Q: What does r²SCAN give for MnCu4Sn [F-43m]?
A: The density is 8.56 g/cm³, the cohesive energy is 3.72 eV/atom and the states at Fermi level is 0.15 per eV per atom.